First-principles data

Calculations on a substitutional Cu impurity at the Hf site (Cu_{Hf}) in m-hafnia (spin-polarized, total moment 2 μB at charge state -1 and 1 μB at charge state -2, not the lowest-energy structure but a metastable one at charge state -1) with DD-r2SCAN yield a ΔQ (-1/-2) of 3.53 amu^½ Å and a largest atom displacement on changing charge state, -1/-2 of 0.18 Å.